Calculated properties

- substitutional W at the Co site of the coincident-site heterointerface between Si-terminated CoSi2(111) and a two-layer graphene stack, one solute atom per 1.10 nm², matched at 3:7 surface cells, rotated by 10.9°, graphene strained by 0.1% and 0.1%: RPBE+D4 (remark: not checked against measurements; an idealized interface, with no sites tried inside the graphene) segregation energy from its most stable form, off the lattice sites beside an empty Co site, in bulk CoSi2 (negative if bound) (most stable site) -1.16 eV